Calculated properties

Crystal, Symmetry, Case, Method, Remark, Result
polar orthorhombic (Pca21) HfO2 with Sc on 12.5% of the cation sites and compensating vacancies on 3.12% of the O sites, -, "(001) film at +2% biaxial strain, one quasi-random Hf28Sc4O62 cell, single domain, axis 1 the long one and 3 along the polarization as counted from fluorite", DFT-LDA, not checked against measurements, second-order elastic constant C44 79 GPa; second-order elastic constant C55 71 GPa; second-order elastic constant C66 101 GPa
Si–O bond cleavage by aqueous OH⁻ at SiF2-O in the SiF2O(SiH2O)2 ring (a cluster model of strained SiO2), -, "3 added explicit waters, c(etchant) = 1 mol/L, along the associative path", ωB97M-V/SMD//B3LYP-D4, this method missed its lab check, gas-phase ΔE_el part of the activation Gibbs energy at 25 °C 11.4 kJ mol⁻¹; contribution of implicit solvation to the free energy of activation at 25 °C 28.2 kJ mol⁻¹; ZPE part of the Gibbs barrier (25 °C) -2.5 kJ mol⁻¹; thermal correction to ΔH‡ at 25 °C (ZPE not included) -2.2 kJ mol⁻¹; −TΔS‡ at 25 °C 2.4 kJ mol⁻¹
gaseous AlCl2(OMe)⁺, -, "doublet, cation of: dichloro(methoxo)aluminium", ωB97X-D3(BJ), -, zero point energy (ZPE) 1.146 eV; lowest normal-mode frequency (harmonic) 47 cm^-1; highest vibrational frequency in the harmonic approximation 3185 cm^-1
the (33-64) twin boundary in WC-type TaN, -, -, r2SCAN meta-GGA, not checked against measurements; a lower structure may exist; the cut leaves faces that lie above the crystal's plain ones, work of separation of the interface 4.15 J m-2
GaN, P63mc, "Mn on Ga's site at the threading edge (a-type) dislocation, Burgers vector 1/3⟨11-20⟩, line along [0001], glide plane (1-100), core structure: 5/7 ring, one defect per 10.4 Å of line", r2SCAN meta-GGA, not checked against measurements, "Fermi level above the bulk VBM at which the defect at the core changes between charge states +1 and -1 1.50 eV; charge transition level ε(+2/+1) in the bulk, relative to the VBM 0.42 eV; charge transition level ε(+1/0) in the bulk, relative to the VBM 0.80 eV; charge transition level ε(0/-1) in the bulk, relative to the VBM 1.42 eV"
gaseous SiH3(OCH2CF3), -, "name: (2,2,2-trifluoroethoxy)silane", r2SCAN-D4//ωB97X-D3(BJ), not checked against measurements; the ion is at best metastable, adiabatic electron affinity (EA_a) -0.44 eV; first VDE of the corresponding monoanion 1.31 eV
"SiH3(NEt2) adsorbed on hydroxylated anatase TiO2(001), with 4.7 terminal OH per nm²", -, "molecular adsorbate, areal density 0.78 nm⁻²", r2SCAN+rVV10, "the real surface's reconstruction is left out; at best metastable, as a reacted form is lower in r2SCAN+rVV10", shortest adsorbate–surface N–Ti distance 2.30 Å; shortest adsorbate–surface H–Ti distance 1.85 Å; shortest adsorbate–surface Si–O distance 1.69 Å; maximum change in Si–H bond length upon adsorption 0.214 Å; maximum change in Si–N bond length upon adsorption 0.159 Å; maximum change in C–N bond length upon adsorption 0.034 Å
adsorbed ruthenium cluster of 4 atoms on clean RuAl(110), -, "lowest-energy geometry found, no chemical reaction with the support", DFT (PBEsol), the same calculation in r2SCAN+rVV10 missed its lab check, "island binding energy per atom with respect to well-separated adatoms (> 0 if bound) 0.44 eV; binding energy of one atom to the rest of the adsorbed cluster, relative to an isolated adatom (positive if bound) 1.01 eV; formation energy per atom relative to the bulk metal 1.20 eV; cohesive energy per atom of the adsorbed cluster, including its bonding to the surface, vs. free atoms (positive = bound) 6.57 eV; E_frag (2 + 2 atoms, fragments adsorbed) 1.15 eV"